When Mn₄AuGeC₂ (space group P6̄m2) is calculated with r²SCAN, the main component Vzz of the EFG tensor at Au is -15.6 ×10²¹ V/m², the asymmetry parameter η of the Au EFG tensor is 0.00, the absolute value of the nuclear quadrupole coupling constant of gold is 206 MHz and the highest-frequency Au NQR line is 103 MHz.